Calculated properties

Crystal & Theory & Remark & Result \\
\hline
TaI$_{3}$_ads → TaI$_{2}$_ads + I_ads on aluminum-terminated Al$_{3}$Ta(110) & rev-vdW-DF2 & - & Ta-I distance in the transition state (breaking bond) 3.83 Å; magnitude of the transition state's imaginary frequency (rigid slab) 15 cm-1; net Bader charge on the adsorbate in the transition state -1.39 e; zero-point correction to the forward barrier -0.01 eV \\
formation of Ta(NH)I$_{3}$* and HI* from Ta(NH)I$_{4}$* and H* on the nitrogen-terminated (10$\bar{1}$1) facet of ε-TaN & rev-vdW-DF2 & a much lower path may exist; a reactant or product has no intact minimum & Ta-I distance in the transition state (breaking bond) 3.73 Å; I-H distance in the transition state (forming bond) 1.74 Å; magnitude of the transition state's imaginary frequency (rigid slab) 664 cm-1; net Bader charge on the adsorbate in the transition state -0.70 e; zero-point correction to the forward barrier -0.09 eV \\